Computed values

According to r²SCAN, the (101̄4) face of Nb₂Ru₃Ge₂ (space group R3m, rhombohedral) (outermost layer half a layer of Ru, subsurface NbGe, from the bulk band edges) has an ionization potential of 4.19 eV.